Computed values

When K2CuNbSe4 in Fddd is calculated with ensemble Monte Carlo (on r2SCAN's valleys corrected by HSE06) (remark: still rising where the simulation ends), the maximum of the electron velocity–field curve is 0.29 10⁷ cm/s. We ran ensemble Monte Carlo (on r2SCAN's valleys corrected by HSE06) on InAsO3 in R3m, no. 160 and found that its maximum of the electron velocity–field curve is 1.63 10⁷ cm/s, its field strength at which the electron drift velocity rises to 90% of its maximum is 380 kV/cm, its longitudinal electron mobility (∥ E, Monte Carlo) is 110 cm2/V·s, its mean electron energy ⟨E⟩ (F = 300 kV/cm) is 0.098 eV, its average electron velocity over the first 50 nm at 300 kV/cm is 1.30 10⁷ cm/s and its drift velocity of electrons in an electric field of 300 kV/cm is 1.33 10⁷ cm/s. When ordered CdSn0.5Si0.5As2 in I-4, no. 82 (bands: hse06, direction: fastest, kelvin: 300, field: 100, length: 50) is calculated with ensemble Monte Carlo (on r2SCAN's valleys corrected by HSE06), the maximum of the electron velocity–field curve is 2.22 10⁷ cm/s, the field strength at which the electron drift velocity rises to 90% of its maximum is 2.7 kV/cm, the electric field at peak electron drift velocity is 3.8 kV/cm, the percentage fall in electron velocity from its maximum on doubling the field is 28 %, the average electron velocity over the first 50 nm at 100 kV/cm is 6.06 10⁷ cm/s and the longitudinal electron mobility (∥ E, Monte Carlo) is 9700 cm2/V·s. When CsZnScTe3 in Cmcm is calculated with ensemble Monte Carlo (on r2SCAN's valleys corrected by HSE06) (remark: with couplings borrowed from higher states, still rising where the simulation ends), the maximum of the electron velocity–field curve is 0.73 10⁷ cm/s. When AgMg2AlTe4 in I-42m, no. 121 (bands: r2scan, direction: fastest, kelvin: 300, field: 20, length: 50) is calculated with Monte Carlo on r2SCAN's valleys, the maximum of the electron velocity–field curve is 1.26 10⁷ cm/s, the field strength at which the electron drift velocity rises to 90% of its maximum is 23 kV/cm, the electric field at peak electron drift velocity is 34 kV/cm, the percentage fall in electron velocity from its maximum on doubling the field is 21 %, the drift velocity of electrons in an electric field of 20 kV/cm is 1.03 10⁷ cm/s and the mean electron energy ⟨E⟩ (F = 20 kV/cm) is 0.071 eV. We ran ensemble Monte Carlo (on r2SCAN's valleys corrected by HSE06, with an input set by hand) on Ag2BeSiSe4 in I-4, no. 82 (bands: hse06, direction: fastest, kelvin: 300, field: 100, length: 50, mass: 0.27, screening: 0.045) (remark: with an input chosen by hand) and found that its maximum of the electron velocity–field curve is 1.37 10⁷ cm/s, its field strength at which the electron drift velocity rises to 90% of its maximum is 56 kV/cm, its electric field at peak electron drift velocity is 79 kV/cm, its percentage fall in electron velocity from its maximum on doubling the field is 25 %, its drift velocity of electrons in an electric field of 100 kV/cm is 1.30 10⁷ cm/s and its mean electron energy ⟨E⟩ (F = 100 kV/cm) is 0.325 eV. We ran ensemble Monte Carlo (on r2SCAN's valleys corrected by HSE06, with an input set by hand) on scheelite-type strontium tungsten oxide (bands: hse06, direction: fastest, kelvin: 300, field: 300, length: 50, deformation: 0.5) (remark: with an input chosen by hand) and found that its maximum of the electron velocity–field curve is 0.47 10⁷ cm/s, its field strength at which the electron drift velocity rises to 90% of its maximum is 2100 kV/cm, its percentage fall in electron velocity from its maximum on doubling the field is 9 %, its drift velocity of electrons in an electric field of 300 kV/cm is 0.11 10⁷ cm/s, its mean electron energy ⟨E⟩ (F = 300 kV/cm) is 0.046 eV and its average electron velocity over the first 50 nm at 300 kV/cm is 0.106 10⁷ cm/s. We ran ensemble Monte Carlo (on r2SCAN's valleys corrected by HSE06) on Ga3O3(AsO4) in R3m, no. 160 and found that its maximum of the electron velocity–field curve is 2.41 10⁷ cm/s, its field strength at which the electron drift velocity rises to 90% of its maximum is 410 kV/cm, its longitudinal electron mobility (∥ E, Monte Carlo) is 160 cm2/V·s, its mean electron energy ⟨E⟩ (F = 300 kV/cm) is 0.119 eV, its average electron velocity over the first 50 nm at 300 kV/cm is 1.73 10⁷ cm/s and its drift velocity of electrons in an electric field of 300 kV/cm is 1.81 10⁷ cm/s. We ran ensemble Monte Carlo (on r2SCAN's valleys corrected by HSE06) on Ga7BN8 in Cm, no. 8 and found that its maximum of the electron velocity–field curve is 2.61 10⁷ cm/s, its average electron velocity over the first 50 nm at 300 kV/cm is 2.72 10⁷ cm/s and its drift velocity of electrons in an electric field of 300 kV/cm is 2.60 10⁷ cm/s. When K2SiP2 in Ibam, no. 72 is calculated with ensemble Monte Carlo (on r2SCAN's valleys corrected by HSE06) (remark: with couplings borrowed from higher states), the maximum of the electron velocity–field curve is 0.87 10⁷ cm/s, the field strength at which the electron drift velocity rises to 90% of its maximum is 290 kV/cm, the longitudinal electron mobility (∥ E, Monte Carlo) is 43 cm2/V·s, the mean electron energy ⟨E⟩ (F = 100 kV/cm) is 0.049 eV, the average electron velocity over the first 50 nm at 100 kV/cm is 0.38 10⁷ cm/s and the drift velocity of electrons in an electric field of 100 kV/cm is 0.39 10⁷ cm/s. We ran ensemble Monte Carlo (on r2SCAN's valleys corrected by HSE06, with an input set by hand) on InAl2P3 in Cc, no. 9 (bands: hse06, direction: fastest, kelvin: 300, field: 100, length: 50, height: 0.01) (remark: with an input chosen by hand) and found that its maximum of the electron velocity–field curve is 1.21 10⁷ cm/s, its field strength at which the electron drift velocity rises to 90% of its maximum is 63 kV/cm, its percentage fall in electron velocity from its maximum on doubling the field is 13 %, its drift velocity of electrons in an electric field of 100 kV/cm is 1.21 10⁷ cm/s, its mean electron energy ⟨E⟩ (F = 100 kV/cm) is 0.165 eV and its average electron velocity over the first 50 nm at 100 kV/cm is 1.26 10⁷ cm/s. When delafossite silver aluminum oxide in R-3m, no. 166 is calculated with ensemble Monte Carlo (on r2SCAN's valleys corrected by HSE06), the maximum of the electron velocity–field curve is 2.20 10⁷ cm/s, the field strength at which the electron drift velocity rises to 90% of its maximum is 260 kV/cm, the longitudinal electron mobility (∥ E, Monte Carlo) is 280 cm2/V·s, the mean electron energy ⟨E⟩ (F = 300 kV/cm) is 0.162 eV, the average electron velocity over the first 50 nm at 300 kV/cm is 2.03 10⁷ cm/s and the drift velocity of electrons in an electric field of 300 kV/cm is 2.07 10⁷ cm/s.